First-principles data

## TiVNb6 (P4/mmm)
DFT-PBEsol results
remark: without LO-TO splitting
ω_max(Γ): 231 1/cm

## B1 indium phosphide
DFT-r2SCAN results
D(E) averaged from about 0.2 eV below to about 0.2 eV above EF: 0.504 states/eV per atom
average band velocity magnitude at EF: 7.079 10⁵ m/s